formula	case	functional	remark	avg. ICOHP(Si–Ti) before modification (intact back bonds, lifted surface Si bound to 4 added O) [eV]	ICOHP on the modified surface averaged over the intact backbonds to Ti neighbors of a raised surface Si bearing 4 added O [eV]
rearranged bare C54-TiSi₂(001) carrying 15.3 adsorbed O per nm²	A = 1.57 nm² per surface cell	r2SCAN+rVV10	a rebuilt layer, which a real surface needn't reach; from a provisional projection	-1.65	-0.31